First-principles data

an O vacancy near the interface of amorphous Al2O3 on amorphous InGaZn4O7, 3.8 Å into the amorphous InGaZn4O7 from interface 2, at a site bonded to 1 Ga + 1 In + 1 Zn
functional: r2SCAN
remark: one site in one model; shallow levels aren't counted; the defect moves or rebonds away from this site; a nearby site is lower; a lower state of another sort isn't counted; a lower structure may be missing
energetically favored charge state with the Fermi level at the top of the valence band of amorphous InGaZn4O7: 2 e
stable charge q with the Fermi energy at the amorphous InGaZn4O7 conduction-band edge: 0.00 e

oxygen vacancy with 2 incorporated hydrogen atoms near the interface of amorphous HfO2 on amorphous InGaZn4O7, a-InGaZn4O7 side of interface 1, d = 6.7 Å
functional: HISS
remark: one site in one model; shallow levels aren't counted; the passivant doesn't stay bonded at the defect; includes a wider rearrangement of the stack
energetically favored charge state with the Fermi level at the top of the valence band of amorphous InGaZn4O7: 4 e
stable charge q with the Fermi energy at the amorphous InGaZn4O7 conduction-band edge: 2 e